FrZnI₃ (P6₃/mmc) by DFT-r2SCAN → highest Γ-point phonon frequency of the simulation cell 148.7 cm⁻¹
ordered Cd₀.₂Hg₀.₈Se₀.₂S₀.₄Te₀.₄ (Cm) by DFT-r2SCAN → highest Γ-point phonon frequency of the simulation cell 267.7 cm⁻¹, mixing enthalpy with respect to Cm CdHg₄Se₃Te₂ and Cm CdHg₄S₃Te₂ -0.802 meV/atom
Pb5SnS6 (C2/m) by DFT-r2SCAN → highest Γ-point phonon frequency of the simulation cell 235.5 cm⁻¹
Ni2Al3In (Pn-3m) by HISS → highest Γ-point phonon frequency of the simulation cell 296.6 cm⁻¹, mixing enthalpy with respect to Fm3̄m NiIn₂ and Fm3̄m NiAl₂ 61.60 meV/atom
ordered ScAl₀.₇₅In₀.₂₅O₃ (P1̄) by DFT-HSE06 → highest Γ-point phonon frequency of the simulation cell 732.8 cm⁻¹
ordered LaOBr₀.₅I₀.₅ (P4mm) by rVV10 → highest Γ-point phonon frequency of the simulation cell 509.6 cm⁻¹
Sr2Au2BiSb (P-4m2) by MACE-MPA-0 (machine-learned potential) → highest Γ-point phonon frequency of the simulation cell 129.4 cm⁻¹, mixing enthalpy with respect to F4̄3m SrAuBi and F4̄3m SrAuSb 0.576 meV/atom
CrAl₂Ga₂ (Fmmm) by DFT-r2SCAN → highest Γ-point phonon frequency of the simulation cell 429.8 cm⁻¹